Calculated properties

crystal  space group  system  theory  remark  result
Pbcn-phase Hf0.5Zr0.5O2  -  stress-free, one quasi-random Hf16Zr16O64 cell  r2SCAN  -  shortest pseudocubic lattice parameter 4.946 Å; intermediate pseudo-cubic cell parameter 5.228 Å; pseudocubic long-axis length 5.733 Å
WSi2  I4/mmm, tetragonal  C11b structure, in tension along [100], other stresses relaxed  r2SCAN  past the first instability in r2SCAN  minimum eigenvalue of the acoustic tensor at 15% tensile strain 25.7 GPa
amorphous SiO2 with 4.1 OH per nm²  -  tricarbonyl(trimethylenemethane)ruthenium adsorbed on a full inhibitor layer of butylphosphonic acid (bound by BuPO3H2 + OH* → PC4H10O3* + H2O; 3.4 per nm²), 1.45 nm² cell  transition-state theory on HSE06-D3(BJ)//r2SCAN+rVV10  not checked against measurements; one patch of a glass that a learned potential made; the slab has a lower form; with estimated vibrations  Arrhenius E_a for molecular desorption at 250 °C 0.53 eV; log10 of the first-order rate constant for molecular desorption in s⁻¹ at 150 °C 11.2; log10 of the first-order rate constant for molecular desorption in s⁻¹ at 250 °C 12.5
As–Au pair (neutral atoms, isolated)  -  lowest electronic state found, relative to the separate atoms  scalar-relativistic CCSD(T)  not checked against measurements  E_int at R = 1.1 Å 133.8 eV; E_int at R = 1.2 Å 83.12 eV; E_int at R = 1.3 Å 51.57 eV; E_int at R = 1.4 Å 31.69 eV; E_int at R = 1.5 Å 19.02 eV; E_int at R = 1.6 Å 10.89 eV
AlCp adsorbed on Al/Ir-terminated IrAl(110)  -  -  detailed balance with unit sticking on r2SCAN+rVV10//rev-vdW-DF2  the same calculation in rev-vdW-DF2 missed its lab check on binding energies  desorption rate constant at 200 °C, log10(k/s⁻¹) -24.4; desorption rate constant at 300 °C, log10(k/s⁻¹) -17.3; desorption rate constant at 400 °C, log10(k/s⁻¹) -12.4
gaseous WOI2  -  name: diiodooxotungsten  ωB97M-V//ωB97X-D3(BJ)  -  energy change on structural relaxation of the cation after vertical ionization -0.12 eV; energy change of the anion on relaxation from the neutral geometry -0.08 eV
bare Pt(111) versus amorphous SiO2 with 4.1 OH per nm²  -  initial uptake of tetrakis(dimethylamido)molybdenum with no inhibitor, precursor at 10 Pa  transition-state theory on r2SCAN+rVV10 (no better than guessing on published processes)  this method missed its lab check on sticking probabilities; first steps on ideal surfaces, not a film's selectivity; one patch of a glass that a learned potential made; the slab has a lower form; this approach missed its lab check on selectivity; uptake on Pt(111) may be too high; uptake on SiO2 may be too high  log10 of the relative uptake rate on Pt(111) versus SiO2 at 150 °C 0.0; log10 of the relative uptake rate on Pt(111) versus SiO2 at 250 °C 0.0; log10 of the relative uptake rate on Pt(111) versus SiO2 at 350 °C 0.0
cyclo[C(CH3)(SiI3)CHCHCHCH]* decomposition to adsorbed methylcyclopentadienyl and SiI3* over Si-terminated PtSi(011) (indexed with b < a < c)  -  -  harmonic transition-state theory on rev-vdW-DF2  this method missed its lab check on barriers  decadic logarithm of the forward rate coefficient in s⁻¹ at 200 °C 3.1; decadic logarithm of the forward rate coefficient in s⁻¹ at 300 °C 5.1; decadic logarithm of the forward rate coefficient in s⁻¹ at 400 °C 6.5; log10 γ at 300 °C, γ = reaction probability per gas-surface collision 0.0
chlorine substituted on the Al sublattice at the symmetric (101)[010] tilt grain boundary in θ-CuAl2  -  GB solute coverage = 4.34 atoms nm⁻²  LAK + Landauer transport  the same calculation in r2SCAN missed its lab check on pure metals' clean boundaries; a lower structure of the clean boundary exists; may not be converged  segregation-induced change in GB specific resistance 0.39 fΩ m²; specific resistance (resistance × area) 1.07 fΩ m²; average probability of electron reflection 50.5 %; G/A (Landauer) 0.4736 ×10¹⁵ S/m²
adsorbed CH3CHCH2 on Ni(111)  -  -  detailed balance with unit sticking on rev-vdW-DF2  this method missed its lab check on binding energies  desorption rate constant at 200 °C, log10(k/s⁻¹) 5.8; desorption rate constant at 300 °C, log10(k/s⁻¹) 7.8; desorption rate constant at 400 °C, log10(k/s⁻¹) 9.1
Σ3(771)/(113)[1-10] asymmetric tilt GB in diamond cubic C  -  -  HSE06  not checked against measurements; a lower structure may exist; may depend on the cell's size  interfacial work of separation 8.98 J/m²
Te-doped 3C-SiC (F-43m) with 3.12% of the C sites substituted (1.5×10²¹ cm⁻³)  -  periodic array of neutral dopants, at the undoped r2SCAN lattice, no spin-orbit coupling  LAK on r2SCAN geometries  not checked against measurements  doping-induced valence band edge shift (aligned at the host cores) 0.074 eV; band-unfolding weight of the VBM state 86 %; Te contribution to the valence band maximum 12 %; shift of the conduction band minimum on doping, referenced to the host atomic cores -0.299 eV; spectral weight retained by the conduction band edge 97 %; Te character at the bottom of the conduction band 4.4 %